Formula, Symmetry, Case, Functional, Result
LiScTl₂F₆, Fm-3m, "neutral Tl vacancy, 40-atom simulation cell", DFT-HSE06, theoretical max. energy gap near EF 5.473 eV; theoretical highest occupied to lowest unoccupied eigenvalue gap 0.000 eV; maximum local spin moment 0.114 Bohr magnetons
KMnCl₃, I4/mcm, -, OFR2, theoretical max. energy gap near EF 2.729 eV; theoretical highest occupied to lowest unoccupied eigenvalue gap 2.729 eV
ordered Sn₀.₂₅Ge₀.₅Si₀.₂₅O₂, P2/m, "neutral Ge vacancy, 48-atom simulation cell", SCAN0, theoretical max. energy gap near EF 1.393 eV; theoretical highest occupied to lowest unoccupied eigenvalue gap 0.984 eV; total spin moment per cell 4 Bohr magnetons; maximum local spin moment 0.756 Bohr magnetons
MgCd5Te6, P2, "neutral Cd-on-Te antisite (next to 4 Cd), 24-atom cell", DFT-HSE06, theoretical max. energy gap near EF 0.295 eV; theoretical highest occupied to lowest unoccupied eigenvalue gap 0.295 eV